Computed values

* gas-phase dissociative ionization e⁻ + SnMe3 → SnMe2⁺ + CH3 + 2 e⁻: CCSD(T)//ωB97X-D3(BJ) (remark: not checked against measurements) thermochemical threshold energy at 0 K 9.40 eV
* Pd adatom on a free-standing 1T-HfS<sub>2</sub> monolayer containing a single top-layer S vacancy, where the adatom comes to rest from above, 2D periodic sheet model with 47 atoms: HSE06+rVV10 on r2SCAN+rVV10 geometries highest filled level relative to the vacuum (on the atom's side) -6.62 eV, lowest empty level relative to the vacuum (on the atom's side) -4.78 eV
* gaseous OsH3, name: osmium trihydride: ωB97X-D3(BJ) harmonic wavenumber (mode 1 of 6 in ascending order) 692 cm-1, harmonic wavenumber (mode 2 of 6 in ascending order) 711 cm-1, harmonic wavenumber (mode 3 of 6 in ascending order) 712 cm-1, harmonic wavenumber (mode 4 of 6 in ascending order) 2268 cm-1, harmonic wavenumber (mode 5 of 6 in ascending order) 2268 cm-1, harmonic wavenumber (mode 6 of 6 in ascending order) 2313 cm-1
* dissociative electron ionisation of an isolated SiH<sub>2</sub>(OH<sub>2</sub>) molecule into SiH<sub>2</sub>⁺, neutral H<sub>2</sub>O and 2 outgoing electrons: CCSD(T)//ωB97X-D3(BJ) (remark: not checked against measurements) thermochemical threshold energy at 0 K 9.63 eV
* gaseous GeOI2, name: diiodooxogermanium: CCSD(T)//ωB97X-D3(BJ) (remark: not checked against measurements; probably a little low, as the bonds to iodine come out too short) vertical electron affinity 1.41 eV, anion vertical detachment energy 3.32 eV
* 4H-SiC, C interstitial (C<sub>i</sub>), 4H polytype, charge +1, spin 1/2, about C1 symmetry, nucleus: Si with 4 C at 1.83 to 1.87 Å, 1.83 Å from the atom with the most spin: DD-PBE0 on HSE06 geometries net spin on the atom (in its Voronoi cell) 0.019 electrons
* Pd adatom on free-standing 1H-MoSe<sub>2</sub> monolayer with a Mo monovacancy: rev-vdW-DF2 on r2SCAN+rVV10 geometries (remark: not checked against measurements; leaving the opening costs more) barrier to pass through the sheet from where it lands 0.07 eV
* amorphous InGaZnO<sub>4</sub> cooled from the melt at 270 K/ps, Zn atom (bonded to 4 O; 3.90 Å from the defect) at interstitial H (charge +1; as a hydroxyl; nearest metals Ga at 2.5 Å, Zn at 2.5 Å, Ga at 2.7 Å, Ga at 3.4 Å and In at 3.4 Å): HSE06 on r2SCAN geometries (remark: such values missed their lab check; a learned potential made the glass) quadrupole coupling C_Q of ⁶⁷Zn -33.3 MHz
* near-interface regular oxygen atom, a-HfO<sub>2</sub> on a-InGaZn<sub>4</sub>O<sub>7</sub>, 1.8 Å into the amorphous HfO2 from interface 1, total charge +1, reaction: O-H → H on another O, sought towards the channel's middle: HISS (remark: one path at one site in one model; not checked against measurements) forward barrier 0.34 eV, reverse barrier 0.41 eV, reaction energy (final less initial state) -0.07 eV
* oxidation of the Si-Ge bond in the SiGe cluster model SiH(GeH<sub>3</sub>)(OH)-GeH<sub>3</sub> by aqueous peracetic acid, stepwise oxidation mechanism, 3 additional explicit waters, etchant concentration 1 mol/L: r2SCAN-D4/SMD//B3LYP-D4 (remark: this method missed its lab check; in ωB97M-V/SMD it lies below a neighboring minimum, so is no barrier from that side) Gibbs energy of the first transition state relative to the separated reactants (Si-O forms and 2 H transfers, 25 °C) 58.1 kJ/mol, Gibbs energy of the second transition state relative to the separated reactants (2 H transfers, 25 °C) 51.0 kJ/mol
* CH<sub>3</sub>NH<sub>2</sub> on the Al/Ir-terminated (110) surface of IrAl: detailed balance with unit sticking on optB88-vdW//rev-vdW-DF2 (remark: the same calculation in rev-vdW-DF2 missed its lab check on binding energies) log10 of the desorption rate constant in s⁻¹ (200 °C) 6.1, log10 of the desorption rate constant in s⁻¹ (300 °C) 7.9, log10 of the desorption rate constant in s⁻¹ (400 °C) 9.2
* neodymium-doped tetragonal ZrO<sub>2</sub> (space group P42/nmc) with Nd on 6.25% of its cation sites and compensating vacancies on 1.56% of its O sites, in-plane lattice fixed to the polar phase's (111) plane at 0% biaxial strain, most stable orientation of this phase, one Zr<sub>30</sub>Nd<sub>2</sub>O<sub>63</sub> special quasirandom structure: r2SCAN meta-GGA (remark: not checked against measurements; the tetragonal cell is distorted, and is tetragonal only on average) shortest edge of the pseudocubic cell 5.126 Å, middle edge of the pseudocubic cell 5.152 Å, longest edge of the pseudocubic cell 5.222 Å
* wurtzite BeO (P63mc), vanadium (V, which isn't a vacancy) on Be's site: r2SCAN meta-GGA distance from the V atom to its nearest neighbour, O (charge -2) 1.98 Å, displacement of the V atom from the lattice site (charge -2) 0.16 Å, distance from the V atom to its nearest neighbour, O (charge -3) 1.98 Å, displacement of the V atom from the lattice site (charge -3) 0.18 Å
* gaseous GaMe2Ph, name: dimethyl(phenyl)gallium: ωB97M-V without VV10//ωB97X-D3(BJ) dipole moment 0.03 D
* the gas-phase dissociation CH2SiMe3 → CH3Si(CH)(CH3)2 + H, parent molecule: trimethylsilylmethyl radical: r2SCAN-D4//ωB97X-D3(BJ) (remark: not checked against measurements) bond dissociation energy at 0 K 4.29 eV
* tetragonal GeO<sub>2</sub>, vacancy–vacancy complex (Vac<sub>Ge</sub>–Vac<sub>O</sub>), charge -1, spin 1/2, about Cs symmetry, nucleus: Ge with 6 O at 1.87 to 1.90 Å, 1.9 Å from the atom with the most spin: HSE06 hybrid DFT (remark: the isotropic part lacks core polarization) isotropic ⁷³Ge hyperfine coupling a 11.6 MHz, axial ⁷³Ge hyperfine coupling b (A∥ = a + 2b) 0.28 MHz
* W (#229), Fe_W at the unstable stacking fault along the 1/2[1-11] slip path on (110): r2SCAN meta-GGA (remark: not checked against measurements) segregation energy (on the site nearest the fault plane, negative if bound) -0.501 eV, change in the fault energy per 1% of sites (estimated for a dilute random solution) -25.5 mJ/m²
* a-In-Zn-O (cation ratio In:Zn = 2:1), O atom (bonded to 4 In; 2.90 Å from the defect) at an O vacancy (charge 0; the missing O was bonded to 3 In; nearest metals In at 1.6 Å, In at 2.0 Å, In at 2.3 Å, In at 3.6 Å and In at 3.6 Å): HSE06 on r2SCAN geometries (remark: such values missed their lab check; a learned potential made the glass; it may ionize in a larger cell) quadrupole coupling C_Q of ¹⁷O 2.15 MHz
* uncovered (110) face of molybdenum, Si atom (bonded to 2 N and 2 C) of intact adsorbed SiMe2(NMe2)2, coverage = 0.89/nm2: RPBE ΔSCF on r2SCAN+rVV10 geometries (remark: its lab check passed, but had no case like this; at best metastable, as a reacted form is lower; the hole is probably overscreened in this small cell) core-level Si 2p3/2 binding energy (from the Fermi level, calibrated to one measured line) 102.05 eV
* SnGaCa (#194), relaxed using the r2SCAN functional: r2SCAN + spin-orbit coupling mean Fermi velocity 5.66 ×10⁵ m/s
* polar orthorhombic (Pca21) ZrO2 with In on 3.12% of the cation sites and Ta on 3.12% of the cation sites, stress-free, one quasi-random Zr30InTaO64 cell, uniform polarization reversal with oxygen crossing the cation planes, through Pbcm: DFT-LDA (remark: not checked against measurements) switching barrier 131.2 meV per formula unit, energy of the reversed state relative to the start, with the dopants left in place -0.2 meV per formula unit, spontaneous polarization (half the charge switched along c) 66.4 μC/cm²
* Al<sub>3</sub>YN<sub>4</sub> (#8), Cr incorporated on the Y sublattice (Cr<sub>Y</sub>), chemically ordered alloy, elemental reservoirs (Δμ<sub>i</sub> = 0 for all species): rev-vdW-DF2 with HSE06 band edges (remark: not checked against measurements) formation energy with Fermi level in mid gap 0.90 eV, most stable charge with Fermi level in mid gap 1 e
* gas-phase dissociative ionization e⁻ + Cu(NH2)(acac) → Cu(NH2)⁺ + acac + 2 e⁻, acac: acetylacetonato: r2SCAN-D4//ωB97X-D3(BJ) (remark: not checked against measurements) thermochemical threshold energy at 0 K 11.55 eV
* Langmuir–Hinshelwood step acac(a) + H<sub>2</sub>O(a) → Hacac(a) + OH(a) over Ni(111), Hacac: acetylacetone (enol), acac: acetylacetonate: r2SCAN+rVV10//rev-vdW-DF2 (remark: the same calculation in rev-vdW-DF2 missed its lab check) activation barrier from the separately adsorbed reactants 0.21 eV
* the gas-phase ion-pair formation e⁻ + GeH2(OH) → GeH2⁺ (as loosely held pieces) + OH⁻ + e⁻: ωB97M-V//ωB97X-D3(BJ) (remark: not checked against measurements) thermochemical threshold energy at 0 K 10.11 eV
* monoclinic hafnia, Tc at the Hf position, total magnetic moment 0 μB for q = +3 and 1 μB for q = +2: DD-r2SCAN + one-dimensional multiphonon theory with HSE06 coupling (remark: the host also self-traps holes; the repulsion is overstated; depends on where the coupling is taken; such values missed their lab check badly, and real capture can be far faster) direct multiphonon capture cross-section at 300 K (hole capture at charge +2) 5.2e-23 cm²
* Co_1 on clean GaN(10-10): transition-state theory on r2SCAN+rVV10 (remark: this method missed its lab check on barriers; functionals disagree on its spin) rate per path of hopping in the second easiest direction (25 °C) 1.7e-09 s⁻¹, rate per path of hopping in the second easiest direction (100 °C) 3.6e-05 s⁻¹, rate per path of hopping in the second easiest direction (250 °C) 2.9 s⁻¹, rate per path of hopping in the second easiest direction (400 °C) 1600 s⁻¹
* oxidation reaction between aqueous ethaneperoxoic acid and the germanium-silicon bond of Ge(OSiH<sub>3</sub>)<sub>3</sub>-SiH<sub>3</sub> (cluster representation of SiGe with its native oxide on top), stepwise oxidation mechanism, 3 additional explicit waters, etchant concentration 1 mol/L: ωB97M-V/C-PCM//B3LYP-D4 (remark: this method missed its lab check) Gibbs energy of the reactant complex relative to the separated reactants (25 °C) 27.3 kJ/mol, Gibbs energy of the first intermediate relative to the separated reactants (with the bond whole, 25 °C) 30.6 kJ/mol, Gibbs energy of the second transition state relative to the separated reactants (Ge-Si breaks and H transfer, 25 °C) 36.3 kJ/mol, Gibbs energy of the second intermediate relative to the separated reactants (with the bond broken and nothing in its place, 25 °C) 2.7 kJ/mol, Gibbs energy of the third transition state relative to the separated reactants (2 Ge-O bonds form and O-O breaks, 25 °C) 59.6 kJ/mol, Gibbs energy of the product complex relative to the separated reactants (25 °C) -416.3 kJ/mol
* initially clean α-Al<sub>2</sub>O<sub>3</sub>(0001) surface after adsorption of 0.7 HCl molecules per nm², periodic surface cell, 1.37 nm² in area: r2SCAN+rVV10 mean Bader charge before the modification (surface Al bonded to 1 Cl of the added atoms) 2.55 e, mean Bader charge after the modification (surface Al bonded to 1 Cl of the added atoms) 2.56 e, mean length of the intact back bonds to O before the modification (surface Al bonded to 1 Cl of the added atoms) 1.687 Å, mean length of the intact back bonds to O after the modification (surface Al bonded to 1 Cl of the added atoms) 1.773 Å
* Yb_Li point defect in R3c LiNbO<sub>3</sub>, located at the 180° domain wall with wall plane (11-20), Y domain wall, defect in charge state +2 at fractional (0.25, 0.25, 0.25) of the non-polar rhombohedral parent cell, 82 Å² of wall area per defect: LDA on r2SCAN+rVV10 geometries (remark: not checked against measurements) barrier for the same area of wall without the defect 0.141 eV
* amorphous Ga2O3, reaction Ga-O + H2O → Ga-OH + H-O of one molecule with one Ga-O bond, mean over 3 typical bonds: r2SCAN on r2SCAN+rVV10 geometries (remark: barely checked against measurements; a learned potential made the glass; probably about 0.2 eV too low, to judge by coupled cluster on molecules; the search is unsure in glasses with a metal; many such bonds gave no path; at some sites the attacked bond doesn't fully break) transition-state energy (relative to the free gas and the empty glass) 1.57 eV
* free-standing 2H-phase WSe<sub>2</sub> monolayer with one Se atom replaced by CH<sub>3</sub>: r2SCAN+rVV10 most stable charge with Fermi level in mid gap 1 e